DFT results

Task: estimate the GGA-PBEsol result for RhCo [R-3m] (P = 4.5 GPa).
Answer: magnetization M 1.04 μ_B/atom

Q: What does GGA-PBE give for IrCo3Si4 [Pm]?
A: The magnetization M is 0.06 μ_B/atom.

Task: estimate the GGA-PBEsol result for MoCo3 [Pm-3m] (lattice fixed to that of NbCo3).
Answer: magnetization M 0.16 μ_B/atom

Q: What does GGA-PBE give for ErAuSn [F-43m]?
A: The magnetization M is 0.89 μ_B/atom.

Task: estimate the r²SCAN result for CoPtCu2 [Pmmm].
Answer: magnetization M 0.57 μ_B/atom

Task: estimate the r²SCAN result for FeMn3O7 [R-3].
Answer: magnetization M 0.45 μ_B/atom

Task: estimate the vdW-DF2 result for NiAg [R-3m] (lattice fixed to that of NiCu).
Answer: magnetization M 0.07 μ_B/atom

Task: estimate the PBE+U result for Li3SbNi2O6 [C2/m].
Answer: magnetization M 0.33 μ_B/atom